According to LAK ΔSCF on r²SCAN geometries, the nearest metal to an H on metal at interstitial H (charge -1) in amorphous InGaZnO4 (cooled at 3 K/ps) (remark: not checked against measurements; a learned potential made the glass; without the cell's charged background, about 0.2 eV higher per unit of positive charge; most sites include a lasting rearrangement of the glass; most sites probably have a lower form) has a core-level In 3d binding-energy shift (relative to its element's mean in the defect-free film, mean over 7 sites where that is In) of -0.10 eV, a core-level In 3d binding-energy shift (relative to its element's mean in the defect-free film, lowest of 7 sites where that is In) of -0.38 eV, a core-level In 3d binding-energy shift (relative to its element's mean in the defect-free film, highest of 7 sites where that is In) of 0.54 eV, a core-level Zn 2p binding-energy shift (relative to its element's mean in the defect-free film, mean over 15 sites where that is Zn) of -0.07 eV, a core-level Zn 2p binding-energy shift (relative to its element's mean in the defect-free film, lowest of 15 sites where that is Zn) of -0.54 eV and a core-level Zn 2p binding-energy shift (relative to its element's mean in the defect-free film, highest of 15 sites where that is Zn) of 0.21 eV.